formula & method & result \\
\hline
gas-phase reaction MoOCl$_4$ + HBr → MoOBrCl$_3$ + HCl & ωB97X-D3(BJ) & entropy change from separated reactants to the transition state on the singlet potential energy surface at 298 K and 1 bar -147.7 J/(mol K); zero-point energy of the singlet transition state relative to the separated reactants -1.3 kJ/mol \\
the gas-phase protolysis SiClI(CH3)2 + HI → SiClI2CH3 + CH4 & ωB97X-D3(BJ) & entropy change from separated reactants to the transition state on the singlet potential energy surface at 298 K and 1 bar -151.9 J/(mol K); zero-point energy of the singlet transition state relative to the separated reactants 7.1 kJ/mol \\
vapor-phase abstraction reaction of VCl$_4$ with hydrogen atoms producing VCl$_3$ and HCl & ωB97X-D3(BJ) & ΔS‡ for the triplet channel referenced to the isolated reactants (T = 298 K, p = 1 bar) -73.1 J/(mol K) \\
homogeneous gas reaction in which BHBr$_2$ and SiH$_4$ swap ligands to yield BH$_2$Br and SiH$_3$Br & ωB97X-D3(BJ) & entropy change from separated reactants to the transition state on the singlet potential energy surface at 298 K and 1 bar -144.3 J/(mol K); zero-point energy of the singlet transition state relative to the separated reactants 12.4 kJ/mol \\